Calculated properties

Compound  Method  Remark  Log10 of the reaction probability per collision (100 °C, high-pressure limit)  Log10 of the reaction probability per collision (200 °C, high-pressure limit)  Log10 of the reaction probability per collision (300 °C, high-pressure limit)  Log10 of the reaction probability per collision (400 °C, high-pressure limit)
the gas-phase oxidative addition Co(CO)3 + CH4 → CoH(CH3)(CO)3  transition-state theory with Eckart tunneling on ωB97M-V//ωB97X-D3(BJ)  this method missed its lab check on rates; may be far slower at low pressure  -15.4  -12.8  -11.1  -9.9